According to rVV10, monoclinic CoCl₃ in No. 12 (remark: doubtful) has a direction-averaged hole mass m_h (harmonic mean) of 2.823 m0.
According to rev-vdW-DF2, monoclinic ordered In₀.₅Ga₀.₅Te₀.₅S₀.₅ in No. 6 (remark: doubtful: the gap is so narrow that the bands may be inverted) has a direction-averaged hole mass m_h (harmonic mean) of 0.266 m0.